Computed values

the reaction Pt(CH3)2(CO)2* → Pt(CH3)2(CO)* + CO* on Si-terminated PtSi(011) (axes b < a < c) precovered with 17.7 Pt per nm², 1.58 nm² cell
functional: RPBE//rev-vdW-DF2
remark: an adsorbed state may be short-lived; it may split as it lands
activation energy (E_a) relative to the adsorbed reactant state: 0.10 eV

monoclinic As₂Se₃ (space group P2₁/c, #14), Ni dopant on an As site (Ni(As)), site 4e (3 × Se, mean bond length 2.42 Å)
functional: r2SCAN+rVV10
number of unpaired electrons in the 0 charge state: 1
number of unpaired electrons in the -1 charge state: 2
number of unpaired electrons in the -3 charge state: 0.0
on-site magnetic moment of Ni in the 0 charge state, integrated over the PAW sphere: 0.79 μB
on-site magnetic moment of Ni in the -1 charge state, integrated over the PAW sphere: 1.27 μB

CoF2(110), reaction Co* + F* + Al(CH3)3(g) → Co(CH3)* + AlF(CH3)2(g) at a top Co atom (originally bonded to 5 F), 1.25 nm² cell
functional: rev-vdW-DF2//r2SCAN+rVV10
remark: not checked against measurements; its electronic state is in doubt
energy of reaction for ligand uptake: -0.15 eV

the aqueous cleavage of the Ga-O bond of Ga(OH)2(H2O)-OIn(OH)2(H2O) (a cluster model of an oxide of In, Ga, Zn or Sn, such as IGZO or ITO) by H2O2 (keeping its O-O bond), 3 further explicit waters, etchant at 1 mol/L, a path on which the metal first binds the new group
functional: LC-ωPBE-D3(BJ)/SMD//B3LYP-D4
remark: this method missed its lab check; the change with temperature is unreliable; the metal has fewer neighbors than in many solids, so may react far more easily than its film; the metal may hold too few waters; ωB97M-V's barriers on metals are below measured ones; forms with a further bridge, which can be much lower, were left out
per-bond log10 TST rate (rate in s⁻¹) for 1 M etchant at T = 80 °C: 6.6

near-interface Si dangling bond with three Si back-bonds at HfO₂/Si(001), 0.7 Å into the Si from interface 2, the lower (001) face of Si against HfO2, total charge 0, reaction: Si-F + H2O → Si-OH + HF
functional: HISS
remark: one path at one site in one model; an end point may not be fully relaxed; more than one step, with one saddle converged; not checked against measurements
E_TS − [E(neutral passivated site) + E(H₂O, gas)]: 0.18 eV

Cu3Al (space group Pmmn), free-standing 0.89 nm thick (001) film, with the a axis shorter than b, 8 atomic layers, both faces Al/Cu-terminated and cut 0.77 Å above the next Cu layer
functional: RPBE on rescaled r2SCAN geometries
density of states at the Fermi level: 0.298 states/(eV atom)

O-substituted GaSb (F-43m, 1.56% O occupancy on the Sb site, 2.7×10²⁰ cm⁻³), dopants neutral and periodically arranged, cell fixed at undoped r2SCAN+rVV10, Wyckoff site symmetry 3m, no SOC
functional: LAK on r2SCAN geometries
remark: not checked against measurements; another form is close in energy, and other methods may prefer it; the conduction band edge is ill-defined
change in energy on doping of the fourth-lowest level of the split conduction band edge: 0.318 eV
relative spectral weight of the fourth-lowest level of the split CB edge: 12 %

CdI2-type HfS₂, Bi dopant on a S site (Bi(S))
functional: r2SCAN+rVV10
Bader charge on Bi for defect charge state q = +5: 1.43 e
Bader charge on Bi for defect charge state q = +4: 1.17 e
Bader charge on Bi for defect charge state q = +3: 0.85 e
Bader charge on Bi for defect charge state q = +1: -0.03 e
Bader charge on Bi for defect charge state q = 0: -0.37 e
Bader charge on Bi for defect charge state q = -1: -0.69 e

hydroxylated (1̄11) face of monoclinic-phase HfO₂ bearing 2.3 terminal and 2.3 bridging OH groups per square nanometer, C atom (bonded to H and C, and to O of the surface) of intact adsorbed C2H2, at a coverage of 0.76/nm²
functional: HSE06 ΔSCF on r2SCAN+rVV10 geometries
remark: its lab check passed, but had no case like this; a bond of the surface opens
C 1s core ionization energy (relative to the vacuum level of the surface with no adsorbate, calibrated using one experimental peak): 290.56 eV

amorphous SiO₂ with 1.4 × 10¹⁴ free OH groups/cm², etch step (*O)2Si(OH)2 + H2O(g) → (*O)Si(OH)3 + *OH (H2O breaking the Si-O back bond, with a neighbouring group of the surface as the proton's relay; once the site has reacted with 1 H2O), at the Si atom initially coordinated to four O atoms at 1.61, 1.62, 1.63 and 1.63 Å, breaking the 1.63 Å bond, 1.45 nm² supercell
functional: transition-state theory on HSE06-D3(BJ)//r2SCAN+rVV10
remark: r2SCAN+rVV10 missed its lab check on barriers; one patch of a glass that a learned potential made; one site of one small amorphous model; the surface is metastable, as it has a lower form
log₁₀[r(1 Torr, 25 °C)/s⁻¹] for reaction from the gas phase (r per free site): -32.4
log₁₀[r(1 Torr, 250 °C)/s⁻¹] for reaction from the gas phase (r per free site): -17.7
log₁₀[r(1 Torr, 600 °C)/s⁻¹] for reaction from the gas phase (r per free site): -9.8
log₁₀ of the surface reaction rate constant k (s⁻¹) from the adsorbed state at 25 °C: -29.7
log₁₀ of the surface reaction rate constant k (s⁻¹) from the adsorbed state at 250 °C: -11.4
log₁₀ of the surface reaction rate constant k (s⁻¹) from the adsorbed state at 600 °C: -1.6

amorphous InGaZnO4 (cooled at 3 K/ps), O atom (bonded to 3 Ga; 3.09 Å from the defect) at an O vacancy with one H 2.1 Å away (charge -1; as H on metal; the missing O was bonded to 2 In, 1 Ga and 1 Zn; the metals nearest to the vacant site are In at 1.3 Å, In at 2.1 Å, Ga at 2.3 Å, Zn at 2.7 Å and Ga at 3.4 Å)
functional: LAK on r2SCAN geometries
remark: such values missed their lab check; a learned potential made the glass; metals trap two of the electrons, and in HSE06 such forms are almost never as stable as charge +1
nuclear quadrupole coupling constant C_Q of ¹⁷O: 3.46 MHz

cubic AuAl₂ (space group Fm3̄m, #225), Sc dopant on an Al site (Sc(Al))
functional: r2SCAN
remark: not checked against measurements
heat of solution of scandium (references: bulk Sc and bulk Al): -0.17 eV